{"compound": "SiHBr⁺ formation from gas-phase SiH2Br (e⁻ + SiH2Br → SiHBr⁺ + H + 2e⁻)", "method": "CCSD(T)//ωB97X-D3(BJ)", "remark": "not checked against measurements", "thermodynamic threshold (T = 0 K) [eV]": 11.51}
{"compound": "electron-induced loss of a singly charged fluorine cation from gas-phase C6F12O leaving neutral CF3CF2C(O)C(CF3)2 and 2 free electrons", "system": "parent molecule: perfluoro(2-methyl-3-pentanone)", "method": "B2GP-PLYP-D3(BJ)//ωB97X-D3(BJ)", "remark": "this method's mean absolute error is over its lab check's limit", "thermodynamic threshold (T = 0 K) [eV]": 21.74}
{"compound": "Br-loss channel forming AlHBr⁻ in DEA to gaseous AlHBr2", "method": "CCSD(T)//ωB97X-D3(BJ)", "remark": "not checked against measurements", "thermodynamic threshold (T = 0 K) [eV]": 2.57}
{"compound": "gas-phase dissociative ionization e⁻ + InMe(OH2) → InMe⁺ + H2O + 2 e⁻", "method": "B2GP-PLYP-D3(BJ)//ωB97X-D3(BJ)", "remark": "not checked against measurements", "thermodynamic threshold (T = 0 K) [eV]": 7.55}
{"compound": "Cl-loss channel forming MoFCl⁻ in DEA to gaseous MoFCl2", "method": "PBE0-D3(BJ)//ωB97X-D3(BJ)", "remark": "not checked against measurements", "thermodynamic threshold (T = 0 K) [eV]": 2.14}
{"compound": "electron-induced loss of a singly charged hydrogen cation from gas-phase AlHI leaving neutral AlI and 2 free electrons", "method": "B2GP-PLYP-D3(BJ)//ωB97X-D3(BJ)", "remark": "not checked against measurements", "thermodynamic threshold (T = 0 K) [eV]": 15.09}
{"compound": "gas-phase dissociative ionization e⁻ + 1-C4H8 → CH2CHCH2CH2 + H⁺ + 2 e⁻", "system": "parent molecule: 1-butene", "method": "PBE0-D3(BJ)//ωB97X-D3(BJ)", "thermodynamic threshold (T = 0 K) [eV]": 17.78}
{"compound": "gas-phase ion-pair formation e⁻ + nBuOH → CH2CH2OH⁺ (rearranged) + C2H5⁻ + e⁻", "system": "parent molecule: 1-butanol", "method": "ωB97M-V//ωB97X-D3(BJ)", "remark": "not checked against measurements", "thermodynamic threshold (T = 0 K) [eV]": 10.26}
{"compound": "F-loss channel forming WCl⁻ in DEA to gaseous WFCl", "method": "B2GP-PLYP-D3(BJ)//ωB97X-D3(BJ)", "remark": "not checked against measurements; a ground state's spin is unsure", "thermodynamic threshold (T = 0 K) [eV]": 4.60}
{"compound": "the gas-phase dissociative electron attachment e⁻ + ZrF2(NH2) → ZrF2 + NH2⁻", "method": "PBE0-D3(BJ)//ωB97X-D3(BJ)", "remark": "not checked against measurements; a ground state's spin is unsure", "thermodynamic threshold (T = 0 K) [eV]": 3.97}
{"compound": "gas-phase dissociative ionization e⁻ + WCl5(PMe3) → WCl5⁺ + PMe3 + 2 e⁻", "method": "r2SCAN-D4//ωB97X-D3(BJ)", "remark": "not checked against measurements", "thermodynamic threshold (T = 0 K) [eV]": 9.85}
{"compound": "electron-impact fragmentation of CoCl(CO)2 gas into the anion CoCl(CO)⁻ and the cation CO⁺", "method": "PBE0-D3(BJ)//ωB97X-D3(BJ)", "remark": "not checked against measurements", "thermodynamic threshold (T = 0 K) [eV]": 13.32}
{"compound": "dipolar dissociation (DD) channel e⁻ + SiBrI → I⁻ + [SiBr]⁺ + e⁻ (gas phase)", "method": "B2GP-PLYP-D3(BJ)//ωB97X-D3(BJ)", "remark": "not checked against measurements", "thermodynamic threshold (T = 0 K) [eV]": 7.21}
{"compound": "the gas-phase ion-pair formation e⁻ + InEt2(hmds) → InEt2⁺ + hmds⁻ + e⁻", "system": "hmds: bis(trimethylsilyl)amido", "method": "B2GP-PLYP-D3(BJ)//ωB97X-D3(BJ)", "remark": "not checked against measurements", "thermodynamic threshold (T = 0 K) [eV]": 6.82}
{"compound": "gas-phase dissociative electron attachment e⁻ + GeMe(SiH3) → Ge(SiH3)⁻ + CH3", "method": "CCSD(T)//ωB97X-D3(BJ)", "remark": "not checked against measurements", "thermodynamic threshold (T = 0 K) [eV]": 0.99}
{"compound": "gas-phase dissociative electron attachment e⁻ + GeCl3(OPh) → GeCl2(OPh)⁻ + Cl", "method": "ωB97M-V//ωB97X-D3(BJ)", "remark": "not checked against measurements", "thermodynamic threshold (T = 0 K) [eV]": 0.02}
{"compound": "gas-phase dissociative ionization e⁻ + TaMeCl4 → TaMeCl3⁺ + Cl + 2 e⁻", "method": "B2GP-PLYP-D3(BJ)//ωB97X-D3(BJ)", "remark": "not checked against measurements", "thermodynamic threshold (T = 0 K) [eV]": 10.65}
{"compound": "gas-phase dissociative ionization e⁻ + TeMe → Te + CH3⁺ + 2 e⁻", "method": "PBE0-D3(BJ)//ωB97X-D3(BJ)", "remark": "not checked against measurements", "thermodynamic threshold (T = 0 K) [eV]": 12.29}
{"compound": "the gas-phase dissociative electron attachment e⁻ + Cr(OH) → Cr + OH⁻", "method": "r2SCAN-D4//ωB97X-D3(BJ)", "remark": "not checked against measurements", "thermodynamic threshold (T = 0 K) [eV]": 2.00}
{"compound": "dipolar dissociation (DD) channel e⁻ + TaOF2 → F⁻ + [TaOF]⁺ + e⁻ (gas phase)", "method": "ωB97M-V//ωB97X-D3(BJ)", "remark": "not checked against measurements", "thermodynamic threshold (T = 0 K) [eV]": 11.54}
{"compound": "dissociative electron attachment to gas-phase P(SiH3)2 producing P(SiH3)⁻ and SiH3", "method": "ωB97M-V//ωB97X-D3(BJ)", "remark": "not checked against measurements", "thermodynamic threshold (T = 0 K) [eV]": 1.30}
{"compound": "the gas-phase dissociative ionization e⁻ + HfCl3(acac) → HfCl2(acac)⁺ + Cl + 2 e⁻", "system": "acac: acetylacetonato", "method": "r2SCAN-D4//ωB97X-D3(BJ)", "remark": "not checked against measurements", "thermodynamic threshold (T = 0 K) [eV]": 10.42}
{"compound": "gas-phase dissociative electron attachment e⁻ + InMeBr → InMe + Br⁻", "method": "B2GP-PLYP-D3(BJ)//ωB97X-D3(BJ)", "remark": "not checked against measurements", "thermodynamic threshold (T = 0 K) [eV]": -0.99}
{"compound": "the gas-phase ion-pair formation e⁻ + PbO → Pb⁺ + O⁻ + e⁻", "method": "PBE0-D3(BJ)//ωB97X-D3(BJ)", "remark": "not checked against measurements", "thermodynamic threshold (T = 0 K) [eV]": 9.49}
{"compound": "dissociative electron attachment to gas-phase Mo(CO)2(NO) producing Mo(CO)(NO)⁻ and CO", "method": "r2SCAN-D4//ωB97X-D3(BJ)", "remark": "not checked against measurements", "thermodynamic threshold (T = 0 K) [eV]": 0.67}
{"compound": "gas-phase dissociative ionization e⁻ + Zn(allyl)Cl → ZnCl + allyl⁺ + 2 e⁻", "method": "CCSD(T)//ωB97X-D3(BJ)", "remark": "not checked against measurements", "thermodynamic threshold (T = 0 K) [eV]": 10.75}
{"compound": "CBr + Cl⁻ channel of DEA to gaseous CClBr", "method": "ωB97M-V//ωB97X-D3(BJ)", "remark": "not checked against measurements", "thermodynamic threshold (T = 0 K) [eV]": -0.16}
{"compound": "the gas-phase dissociative electron attachment e⁻ + Sn(tBu)(NMe2)3 → Sn(tBu)(NMe2)2 + NMe2⁻", "method": "PBE0-D3(BJ)//ωB97X-D3(BJ)", "remark": "not checked against measurements", "thermodynamic threshold (T = 0 K) [eV]": 1.89}
{"compound": "the gas-phase ion-pair formation e⁻ + YFCl2 → YFCl⁺ + Cl⁻ + e⁻", "method": "ωB97M-V//ωB97X-D3(BJ)", "remark": "not checked against measurements", "thermodynamic threshold (T = 0 K) [eV]": 8.24}
{"compound": "dipolar dissociation (DD) channel e⁻ + SiF3(SH) → F⁻ + [SiF2(SH)]⁺ + e⁻ (gas phase)", "method": "CCSD(T)//ωB97X-D3(BJ)", "remark": "not checked against measurements", "thermodynamic threshold (T = 0 K) [eV]": 11.46}
{"compound": "HO2 + H⁻ channel of DEA to gaseous H2O2", "system": "parent molecule: hydrogen peroxide", "method": "B2GP-PLYP-D3(BJ)//ωB97X-D3(BJ)", "remark": "not checked against measurements", "thermodynamic threshold (T = 0 K) [eV]": 3.04}
{"compound": "gas-phase dissociative ionization e⁻ + Mo(NtBu)(OH)2 → Mo(OH)2⁺ + NtBu + 2 e⁻", "method": "PBE0-D3(BJ)//ωB97X-D3(BJ)", "remark": "not checked against measurements; a ground state's spin is unsure", "thermodynamic threshold (T = 0 K) [eV]": 11.60}